hydrogen-passivated silicon (110) surface outside the reaction site, reaction Ge2H6(g) → Ge2H5* + H* (dissociative adsorption) at two bonded surface atoms (bare Si and bare Si), 1.25 nm² cell / transition-state theory on rev-vdW-DF2//r2SCAN+rVV10 (remark: r2SCAN+rVV10 missed its lab check on barriers) / log10(rate/s⁻¹) per free site from the gas at 1 Torr, 400 °C 3.1 / log10(rate/s⁻¹) per free site from the gas at 1 Torr, 600 °C 2.8 / log10(rate/s⁻¹) per free site from the gas at 1 Torr, 800 °C 2.7 / log10(rate/s⁻¹) per free site from the gas at 1 Torr, 1000 °C 2.7 / log10(k/s⁻¹) from the adsorbed state at 400 °C 10.9 / log10(k/s⁻¹) from the adsorbed state at 600 °C 11.4
hydroxylated (101) surface of α-cristobalite SiO2, 4.9 OH nm⁻², all single silanols, reaction O-InMe2* + O3 → O-InMe(CH2-OOOH)* (oxidant's insertion; following O-H* + InMe3 → O-InMe2* + CH4; the grafted In is bonded to one O and one OH of the surface), 1.63 nm² cell / transition-state theory on rev-vdW-DF2//r2SCAN+rVV10 (remark: not checked against measurements; one determinant describes ozone poorly) / log10(rate/s⁻¹) per free site from the gas at 1 Torr, 100 °C -3.8 / log10(rate/s⁻¹) per free site from the gas at 1 Torr, 200 °C -2.5 / log10(rate/s⁻¹) per free site from the gas at 1 Torr, 300 °C -1.7 / log10(rate/s⁻¹) per free site from the gas at 1 Torr, 400 °C -1.1